{"compound": "hydrogen-doped cubic SrTiO₃ (space group Pm-3m), 4.17% O-site substitution, 2.1×10²¹ cm⁻³", "system": "periodic array of neutral dopants, at the undoped r2SCAN lattice, no spin-orbit coupling", "method": "TASK on r²SCAN geometries", "remark": "not checked against measurements", "Fermi level relative to the conduction band minimum in the rigid-band model of the undoped host with the same number of electrons [eV]": 0.203, "D(E_F) for rigid bands of the pure host at matched electron density [per eV per cm³]": 1.7e+22}
{"compound": "ZnSe:Al (F-43m, N_Al = 6.9×10²⁰ cm⁻³, 3.12% of Zn sites)", "system": "periodic array of neutral dopants, at the undoped r2SCAN lattice, no spin-orbit coupling", "method": "TASK on r²SCAN geometries", "remark": "not checked against measurements; the sampled k-points may miss some valleys", "electron Fermi energy referenced to the conduction band edge [eV]": 1.032}
{"compound": "Ta-doped InGaZnO₄ (R3m, 4% of In sites, 4.9×10²⁰ cm⁻³)", "system": "crystal with Ga and Zn in separate layers, periodic array of neutral dopants, at the undoped r2SCAN lattice, no spin-orbit coupling", "method": "LAK on r²SCAN geometries", "remark": "not checked against measurements", "Fermi level relative to the conduction band minimum in the rigid-band model of the undoped host with the same number of electrons [eV]": 1.107, "D(E_F) for rigid bands of the pure host at matched electron density [per eV per cm³]": 1.7e+21}
{"compound": "α-Ga2O3 (R-3c) with Zr on 6.25% of the Ga sites (2.6×10²¹ cm⁻³)", "system": "periodic array of neutral dopants, at the undoped r2SCAN lattice, no spin-orbit coupling", "method": "TASK on r²SCAN geometries", "remark": "not checked against measurements; dopant states pin the Fermi level, so the carrier count is an estimate", "Fermi level relative to the conduction band minimum in the rigid-band model of the undoped host with the same number of electrons [eV]": 1.563, "D(E_F) for rigid bands of the pure host at matched electron density [per eV per cm³]": 2.7e+21}
{"compound": "Zn2SnO4 (P4122) with Ta on 12.5% of the Sn sites (1.5×10²¹ cm⁻³)", "system": "periodic array of neutral dopants, at the undoped r2SCAN lattice, no spin-orbit coupling", "method": "r²SCAN", "remark": "not checked against measurements", "Fermi level relative to the conduction band minimum of the undoped host at the same electron concentration with a jellium background [eV]": 1.388}
{"compound": "diamond (Fd-3m) with As_C defects at a concentration of 2.8×10²¹ cm⁻³ (site fraction 1.56%)", "system": "periodic array of neutral dopants, at the undoped r2SCAN lattice, no spin-orbit coupling", "method": "HSE06 on r²SCAN geometries", "remark": "not checked against measurements; the Fermi level is uncertain", "electron Fermi energy referenced to the conduction band edge [eV]": 0.419}
{"compound": "α-phase Ga₂O₃ (space group R-3c) with 3.12% of the Ga atoms replaced by Zr (1.3×10²¹ cm⁻³)", "system": "periodic array of neutral dopants, at the undoped r2SCAN lattice, no spin-orbit coupling", "method": "r²SCAN", "remark": "not checked against measurements", "Fermi level relative to the conduction band minimum in the rigid-band model of the undoped host with the same number of electrons [eV]": 1.280, "D(E_F) for rigid bands of the pure host at matched electron density [per eV per cm³]": 2e+21}
{"compound": "Sn-substituted InAlP₂ (P-4m2, 12.5% of the In sublattice, dopant concentration 1.4×10²¹ cm⁻³)", "system": "ordered alloy, periodic array of neutral dopants, at the undoped r2SCAN lattice, no spin-orbit coupling", "method": "r²SCAN", "remark": "not checked against measurements; the sampled k-points may miss some valleys", "Fermi level relative to the conduction band minimum of the undoped host at the same electron concentration with a jellium background [eV]": 0.383}